{"formula": "Ru2CoSc2Si", "sg": "Cmcm", "xc": "PBEsol", "shear modulus [GPa]": 60, "Young's modulus [GPa]": 163}
{"formula": "Sc2Cu2O5", "sg": "Pna21", "xc": "PBEsol", "shear modulus [GPa]": 61, "Young's modulus [GPa]": 162}